DFT results

| Crystal | Space group | Theory | Volume [Å³/atom] |
|---|---|---|---|
| LaNiCd | Cmcm | DFT (PBEsol) | 22 |